With binary-encounter-Bethe (BEB) theory on Hartree-Fock orbitals with an ωB97M-V threshold, we obtain for gaseous CoCp(CO)(NCMe) (name: (acetonitrile)(carbonyl)(cyclopentadienyl)cobalt) (remark: not checked against measurements; its ionization threshold is unsure; a ground state's spin is unsure) a total electron-impact ionization cross section Q_ion(8 eV) of 0.624 Å², a total electron-impact ionization cross section Q_ion(10 eV) of 1.40 Å², a total electron-impact ionization cross section Q_ion(12 eV) of 2.33 Å², a total electron-impact ionization cross section Q_ion(15 eV) of 3.96 Å², a total electron-impact ionization cross section Q_ion(20 eV) of 7.83 Å² and a total electron-impact ionization cross section Q_ion(30 eV) of 14.6 Å².
With binary-encounter-Bethe (BEB) theory on G0W0 levels//ωB97X-D3(BJ), we obtain for gaseous YI (name: yttrium monoiodide) (remark: not checked against measurements) a total electron-impact ionization cross section Q_ion(8 eV) of 1.15 Å², a total electron-impact ionization cross section Q_ion(10 eV) of 2.42 Å², a total electron-impact ionization cross section Q_ion(12 eV) of 4.42 Å², a total electron-impact ionization cross section Q_ion(15 eV) of 6.94 Å², a total electron-impact ionization cross section Q_ion(20 eV) of 9.56 Å² and a total electron-impact ionization cross section Q_ion(30 eV) of 11.9 Å².
Calculations on gaseous Sn(iPr)(NMe2)3 (name: tris(dimethylamido)(isopropyl)tin) with binary-encounter-Bethe (BEB) theory on G0W0 levels//ωB97X-D3(BJ) (remark: not checked against measurements) yield a total electron-impact ionization cross section Q_ion(8 eV) of 0.0675 Å², a total electron-impact ionization cross section Q_ion(10 eV) of 1.10 Å², a total electron-impact ionization cross section Q_ion(12 eV) of 2.60 Å², a total electron-impact ionization cross section Q_ion(15 eV) of 6.37 Å², a total electron-impact ionization cross section Q_ion(20 eV) of 15.3 Å² and a total electron-impact ionization cross section Q_ion(30 eV) of 28.0 Å².
With binary-encounter-Bethe (BEB) theory on G0W0 levels//ωB97X-D3(BJ), we obtain for gaseous Zn(MeCp)2 (name: bis(methylcyclopentadienyl)zinc) (remark: not checked against measurements) a total electron-impact ionization cross section Q_ion(8 eV) of 0.0982 Å², a total electron-impact ionization cross section Q_ion(10 eV) of 1.36 Å², a total electron-impact ionization cross section Q_ion(12 eV) of 2.87 Å², a total electron-impact ionization cross section Q_ion(15 eV) of 6.36 Å², a total electron-impact ionization cross section Q_ion(20 eV) of 13.1 Å² and a total electron-impact ionization cross section Q_ion(30 eV) of 22.9 Å².
With binary-encounter-Bethe (BEB) theory on G0W0 levels//ωB97X-D3(BJ), we obtain for gaseous Sc(NH2) (name: amidoscandium) (remark: not checked against measurements) a total electron-impact ionization cross section Q_ion(8 eV) of 1.04 Å², a total electron-impact ionization cross section Q_ion(10 eV) of 2.03 Å², a total electron-impact ionization cross section Q_ion(12 eV) of 3.01 Å², a total electron-impact ionization cross section Q_ion(15 eV) of 4.26 Å², a total electron-impact ionization cross section Q_ion(20 eV) of 5.86 Å² and a total electron-impact ionization cross section Q_ion(30 eV) of 7.53 Å².
With binary-encounter-Bethe (BEB) theory on G0W0 levels//ωB97X-D3(BJ), we obtain for gaseous GaMe(NEt2) (name: (diethylamido)(methyl)gallium) (remark: not checked against measurements) a total electron-impact ionization cross section Q_ion(8 eV) of 0.114 Å², a total electron-impact ionization cross section Q_ion(10 eV) of 0.753 Å², a total electron-impact ionization cross section Q_ion(12 eV) of 1.52 Å², a total electron-impact ionization cross section Q_ion(15 eV) of 3.68 Å², a total electron-impact ionization cross section Q_ion(20 eV) of 8.40 Å² and a total electron-impact ionization cross section Q_ion(30 eV) of 15.0 Å².
With binary-encounter-Bethe (BEB) theory on G0W0 levels//ωB97X-D3(BJ), we obtain for gaseous Mo(CO)5(OH2) (name: aquapentacarbonylmolybdenum) (remark: not checked against measurements) a total electron-impact ionization cross section Q_ion(8 eV) of 0.139 Å², a total electron-impact ionization cross section Q_ion(10 eV) of 1.27 Å², a total electron-impact ionization cross section Q_ion(12 eV) of 2.32 Å², a total electron-impact ionization cross section Q_ion(15 eV) of 3.82 Å², a total electron-impact ionization cross section Q_ion(20 eV) of 8.31 Å² and a total electron-impact ionization cross section Q_ion(30 eV) of 15.6 Å².
With binary-encounter-Bethe (BEB) theory on Hartree-Fock orbitals with an ωB97M-V threshold, we obtain for gaseous ScH (name: scandium monohydride) (remark: not checked against measurements; its ionization threshold is unsure; a ground state's spin is unsure; spin-contaminated) a total electron-impact ionization cross section Q_ion(8 eV) of 0.869 Å² and a total electron-impact ionization cross section Q_ion(10 eV) of 1.73 Å².
Calculations on gaseous AlMe(SiMe3) (name: methyl(trimethylsilyl)aluminium) with binary-encounter-Bethe (BEB) theory on G0W0 levels//ωB97X-D3(BJ) (remark: not checked against measurements) yield a total electron-impact ionization cross section Q_ion(8 eV) of 0.329 Å², a total electron-impact ionization cross section Q_ion(10 eV) of 1.08 Å², a total electron-impact ionization cross section Q_ion(12 eV) of 2.20 Å², a total electron-impact ionization cross section Q_ion(15 eV) of 4.73 Å², a total electron-impact ionization cross section Q_ion(20 eV) of 9.90 Å² and a total electron-impact ionization cross section Q_ion(30 eV) of 16.4 Å².
With binary-encounter-Bethe (BEB) theory on Hartree-Fock orbitals with an ωB97M-V threshold, we obtain for gaseous Rh(thd)(CO) (name: carbonyl(2,2,6,6-tetramethyl-3,5-heptanedionato)rhodium) (remark: not checked against measurements) a total electron-impact ionization cross section Q_ion(8 eV) of 0.0663 Å².
With binary-encounter-Bethe (BEB) theory on G0W0 levels//ωB97X-D3(BJ), we obtain for gaseous TaCl2Br2 (name: dibromodichlorotantalum) (remark: not checked against measurements) a total electron-impact ionization cross section Q_ion(8 eV) of 0.0731 Å², a total electron-impact ionization cross section Q_ion(10 eV) of 0.314 Å², a total electron-impact ionization cross section Q_ion(12 eV) of 0.787 Å², a total electron-impact ionization cross section Q_ion(15 eV) of 3.77 Å², a total electron-impact ionization cross section Q_ion(20 eV) of 8.95 Å² and a total electron-impact ionization cross section Q_ion(30 eV) of 15.1 Å².
Calculations on gaseous Al(O2CH)2 (name: bis(formato)aluminium) with binary-encounter-Bethe (BEB) theory on G0W0 levels//ωB97X-D3(BJ) (remark: not checked against measurements) yield a total electron-impact ionization cross section Q_ion(8 eV) of 0.0163 Å², a total electron-impact ionization cross section Q_ion(10 eV) of 0.325 Å², a total electron-impact ionization cross section Q_ion(12 eV) of 0.603 Å², a total electron-impact ionization cross section Q_ion(15 eV) of 1.55 Å², a total electron-impact ionization cross section Q_ion(20 eV) of 3.74 Å² and a total electron-impact ionization cross section Q_ion(30 eV) of 7.52 Å².
With binary-encounter-Bethe (BEB) theory on Hartree-Fock orbitals with an ωB97M-V threshold, we obtain for gaseous CoCp(PH3) (name: (cyclopentadienyl)(phosphine)cobalt) (remark: not checked against measurements) a total electron-impact ionization cross section Q_ion(8 eV) of 0.208 Å².
Calculations on gaseous GaMe (name: methylgallium) with binary-encounter-Bethe (BEB) theory on G0W0 levels//ωB97X-D3(BJ) (remark: not checked against measurements) yield a total electron-impact ionization cross section Q_ion(8 eV) of 0.0222 Å², a total electron-impact ionization cross section Q_ion(10 eV) of 0.540 Å², a total electron-impact ionization cross section Q_ion(12 eV) of 1.01 Å², a total electron-impact ionization cross section Q_ion(15 eV) of 1.93 Å², a total electron-impact ionization cross section Q_ion(20 eV) of 3.56 Å² and a total electron-impact ionization cross section Q_ion(30 eV) of 5.56 Å².
With binary-encounter-Bethe (BEB) theory on Hartree-Fock orbitals with an ωB97M-V threshold, we obtain for gaseous TiCp(NH2)2 (name: diamido(cyclopentadienyl)titanium) (remark: not checked against measurements) a total electron-impact ionization cross section Q_ion(8 eV) of 0.121 Å², a total electron-impact ionization cross section Q_ion(10 eV) of 0.537 Å², a total electron-impact ionization cross section Q_ion(12 eV) of 1.78 Å², a total electron-impact ionization cross section Q_ion(15 eV) of 3.68 Å², a total electron-impact ionization cross section Q_ion(20 eV) of 7.69 Å² and a total electron-impact ionization cross section Q_ion(30 eV) of 13.6 Å².
With binary-encounter-Bethe (BEB) theory on G0W0 levels//ωB97X-D3(BJ), we obtain for gaseous Fe(C4H6)(CO) (name: (butadiene)(carbonyl)iron) (remark: not checked against measurements; spin-contaminated) a total electron-impact ionization cross section Q_ion(8 eV) of 0.130 Å², a total electron-impact ionization cross section Q_ion(10 eV) of 0.742 Å², a total electron-impact ionization cross section Q_ion(12 eV) of 1.57 Å², a total electron-impact ionization cross section Q_ion(15 eV) of 3.20 Å², a total electron-impact ionization cross section Q_ion(20 eV) of 6.72 Å² and a total electron-impact ionization cross section Q_ion(30 eV) of 12.1 Å².
With binary-encounter-Bethe (BEB) theory on G0W0 levels//ωB97X-D3(BJ), we obtain for gaseous VBr (name: vanadium monobromide) (remark: not checked against measurements) a total electron-impact ionization cross section Q_ion(8 eV) of 0.0515 Å², a total electron-impact ionization cross section Q_ion(10 eV) of 0.464 Å², a total electron-impact ionization cross section Q_ion(12 eV) of 1.61 Å², a total electron-impact ionization cross section Q_ion(15 eV) of 3.34 Å², a total electron-impact ionization cross section Q_ion(20 eV) of 5.44 Å² and a total electron-impact ionization cross section Q_ion(30 eV) of 7.80 Å².
Calculations on gaseous TiF(OH) (name: fluoro(hydroxo)titanium) with binary-encounter-Bethe (BEB) theory on G0W0 levels//ωB97X-D3(BJ) (remark: not checked against measurements) yield a total electron-impact ionization cross section Q_ion(8 eV) of 0.0652 Å², a total electron-impact ionization cross section Q_ion(10 eV) of 0.313 Å², a total electron-impact ionization cross section Q_ion(12 eV) of 0.570 Å², a total electron-impact ionization cross section Q_ion(15 eV) of 1.31 Å², a total electron-impact ionization cross section Q_ion(20 eV) of 2.77 Å² and a total electron-impact ionization cross section Q_ion(30 eV) of 4.76 Å².
Calculations on gaseous Ir(acac)(C2H4) (name: (acetylacetonato)(ethylene)iridium) with binary-encounter-Bethe (BEB) theory on G0W0 levels//ωB97X-D3(BJ) (remark: not checked against measurements) yield a total electron-impact ionization cross section Q_ion(8 eV) of 0.405 Å², a total electron-impact ionization cross section Q_ion(10 eV) of 1.89 Å², a total electron-impact ionization cross section Q_ion(12 eV) of 3.76 Å², a total electron-impact ionization cross section Q_ion(15 eV) of 7.06 Å², a total electron-impact ionization cross section Q_ion(20 eV) of 13.5 Å² and a total electron-impact ionization cross section Q_ion(30 eV) of 22.4 Å².
Calculations on gaseous Rh(NH2)3 (name: triamidorhodium) with binary-encounter-Bethe (BEB) theory on G0W0 levels//ωB97X-D3(BJ) (remark: not checked against measurements) yield a total electron-impact ionization cross section Q_ion(8 eV) of 0.0386 Å², a total electron-impact ionization cross section Q_ion(10 eV) of 0.791 Å², a total electron-impact ionization cross section Q_ion(12 eV) of 2.17 Å², a total electron-impact ionization cross section Q_ion(15 eV) of 4.20 Å², a total electron-impact ionization cross section Q_ion(20 eV) of 7.58 Å² and a total electron-impact ionization cross section Q_ion(30 eV) of 12.1 Å².
Calculations on gaseous CrCp (name: (cyclopentadienyl)chromium) with binary-encounter-Bethe (BEB) theory on Hartree-Fock orbitals with an ωB97M-V threshold (remark: not checked against measurements) yield a total electron-impact ionization cross section Q_ion(8 eV) of 0.427 Å².
With binary-encounter-Bethe (BEB) theory on Hartree-Fock orbitals with an ωB97M-V threshold, we obtain for gaseous Mo(EtCp)(CO)2 (name: dicarbonyl(ethylcyclopentadienyl)molybdenum) (remark: not checked against measurements; its ionization threshold is unsure) a total electron-impact ionization cross section Q_ion(8 eV) of 0.300 Å², a total electron-impact ionization cross section Q_ion(10 eV) of 1.30 Å² and a total electron-impact ionization cross section Q_ion(12 eV) of 2.76 Å².
Calculations on gaseous CuCp(N2) (name: (cyclopentadienyl)(dinitrogen)copper) with binary-encounter-Bethe (BEB) theory on G0W0 levels//ωB97X-D3(BJ) (remark: not checked against measurements) yield a total electron-impact ionization cross section Q_ion(8 eV) of 0.0818 Å², a total electron-impact ionization cross section Q_ion(10 eV) of 0.695 Å², a total electron-impact ionization cross section Q_ion(12 eV) of 1.50 Å², a total electron-impact ionization cross section Q_ion(15 eV) of 3.24 Å², a total electron-impact ionization cross section Q_ion(20 eV) of 6.59 Å² and a total electron-impact ionization cross section Q_ion(30 eV) of 12.1 Å².
Calculations on gaseous AlCl2(PH3) (name: dichloro(phosphine)aluminium) with binary-encounter-Bethe (BEB) theory on G0W0 levels//ωB97X-D3(BJ) (remark: not checked against measurements) yield a total electron-impact ionization cross section Q_ion(8 eV) of 0.0690 Å², a total electron-impact ionization cross section Q_ion(10 eV) of 0.477 Å², a total electron-impact ionization cross section Q_ion(12 eV) of 1.11 Å², a total electron-impact ionization cross section Q_ion(15 eV) of 3.34 Å², a total electron-impact ionization cross section Q_ion(20 eV) of 7.25 Å² and a total electron-impact ionization cross section Q_ion(30 eV) of 12.1 Å².
Calculations on gaseous TaI4 (name: tantalum tetraiodide) with binary-encounter-Bethe (BEB) theory on G0W0 levels//ωB97X-D3(BJ) (remark: not checked against measurements) yield a total electron-impact ionization cross section Q_ion(8 eV) of 0.187 Å², a total electron-impact ionization cross section Q_ion(10 eV) of 0.688 Å², a total electron-impact ionization cross section Q_ion(12 eV) of 3.42 Å², a total electron-impact ionization cross section Q_ion(15 eV) of 9.17 Å², a total electron-impact ionization cross section Q_ion(20 eV) of 16.2 Å² and a total electron-impact ionization cross section Q_ion(30 eV) of 23.8 Å².
With binary-encounter-Bethe (BEB) theory on G0W0 levels//ωB97X-D3(BJ), we obtain for gaseous CuCp2 (name: bis(cyclopentadienyl)copper) (remark: not checked against measurements) a total electron-impact ionization cross section Q_ion(8 eV) of 0.161 Å², a total electron-impact ionization cross section Q_ion(10 eV) of 1.14 Å², a total electron-impact ionization cross section Q_ion(12 eV) of 2.51 Å², a total electron-impact ionization cross section Q_ion(15 eV) of 5.46 Å², a total electron-impact ionization cross section Q_ion(20 eV) of 11.0 Å² and a total electron-impact ionization cross section Q_ion(30 eV) of 19.2 Å².
Calculations on gaseous Sb(NH2)2 (name: diamidoantimony) with binary-encounter-Bethe (BEB) theory on G0W0 levels//ωB97X-D3(BJ) (remark: not checked against measurements) yield a total electron-impact ionization cross section Q_ion(8 eV) of 0.207 Å², a total electron-impact ionization cross section Q_ion(10 eV) of 0.718 Å², a total electron-impact ionization cross section Q_ion(12 eV) of 1.55 Å², a total electron-impact ionization cross section Q_ion(15 eV) of 3.06 Å², a total electron-impact ionization cross section Q_ion(20 eV) of 5.40 Å² and a total electron-impact ionization cross section Q_ion(30 eV) of 8.46 Å².
With binary-encounter-Bethe (BEB) theory on G0W0 levels//ωB97X-D3(BJ), we obtain for gaseous Nb(NEt2)2 (name: bis(diethylamido)niobium) (remark: not checked against measurements) a total electron-impact ionization cross section Q_ion(8 eV) of 1.15 Å², a total electron-impact ionization cross section Q_ion(10 eV) of 2.86 Å², a total electron-impact ionization cross section Q_ion(12 eV) of 4.66 Å², a total electron-impact ionization cross section Q_ion(15 eV) of 8.65 Å², a total electron-impact ionization cross section Q_ion(20 eV) of 16.5 Å² and a total electron-impact ionization cross section Q_ion(30 eV) of 27.3 Å².
With binary-encounter-Bethe (BEB) theory on G0W0 levels//ωB97X-D3(BJ), we obtain for gaseous AlMe(NEtMe) (name: (ethylmethylamido)(methyl)aluminium) (remark: not checked against measurements) a total electron-impact ionization cross section Q_ion(8 eV) of 0.107 Å², a total electron-impact ionization cross section Q_ion(10 eV) of 0.767 Å², a total electron-impact ionization cross section Q_ion(12 eV) of 1.58 Å², a total electron-impact ionization cross section Q_ion(15 eV) of 3.57 Å², a total electron-impact ionization cross section Q_ion(20 eV) of 7.80 Å² and a total electron-impact ionization cross section Q_ion(30 eV) of 13.6 Å².
Calculations on gaseous Au(PMe3) (name: (trimethylphosphine)gold) with binary-encounter-Bethe (BEB) theory on G0W0 levels//ωB97X-D3(BJ) (remark: not checked against measurements) yield a total electron-impact ionization cross section Q_ion(8 eV) of 0.829 Å², a total electron-impact ionization cross section Q_ion(10 eV) of 1.59 Å², a total electron-impact ionization cross section Q_ion(12 eV) of 2.98 Å², a total electron-impact ionization cross section Q_ion(15 eV) of 5.41 Å², a total electron-impact ionization cross section Q_ion(20 eV) of 10.1 Å² and a total electron-impact ionization cross section Q_ion(30 eV) of 16.3 Å².
Calculations on gaseous Mo(MeCp)(CO)(NO) (name: carbonyl(methylcyclopentadienyl)(nitrosyl)molybdenum) with binary-encounter-Bethe (BEB) theory on G0W0 levels//ωB97X-D3(BJ) (remark: not checked against measurements) yield a total electron-impact ionization cross section Q_ion(8 eV) of 0.218 Å², a total electron-impact ionization cross section Q_ion(10 eV) of 1.40 Å², a total electron-impact ionization cross section Q_ion(12 eV) of 2.96 Å², a total electron-impact ionization cross section Q_ion(15 eV) of 5.50 Å², a total electron-impact ionization cross section Q_ion(20 eV) of 11.1 Å² and a total electron-impact ionization cross section Q_ion(30 eV) of 19.3 Å².